First-principles data

DD-PBE0 gives interstitial O in a-InGaZnO4 cooled at a rate of 3 K ps⁻¹ (at a site where it rests at charge 0 as a peroxide ion, with O bonded to Ga at 1.89 Å, In at 2.19 Å, and O bonded to Zn at 1.96 Å, In at 2.25 Å, Ga at 2.33 Å) (remark: a learned potential made the glass; not checked against measurements, and a related check on crystals missed; a single hole may be bound too weakly; one site in one model) an acceptor level (0/-) below E_c of 1.21 eV, a double acceptor level (-/2-) below E_c of 1.96 eV, an acceptor level (0/-) above E_v of 2.37 eV and a double acceptor level (-/2-) above E_v of 1.62 eV.